DFT results

According to DD-r2SCAN, the complex formed by a Ti atom occupying a Hf lattice site and a Si atom occupying a Hf lattice site in polar orthorhombic hafnium dioxide in Pca2_1, no. 29 (global-minimum configuration found for each charge state) (remark: the supercell may bias an open shell's anisotropy; not checked against measurements) has a slope of the formation energy with tensile biaxial strain in the (001) plane (charge -1, Fermi level at the valence band top) of 34 meV/% and a slope of the formation energy with tensile strain under uniaxial stress along [100] (charge -1, Fermi level at the valence band top) of -68 meV/%.